| Formula | Symmetry | Method | Density of states within about 0.4 eV of the Fermi energy [states/eV per atom] |
|---|---|---|---|
| AgIn | Pnma | MS0 | 0.302 |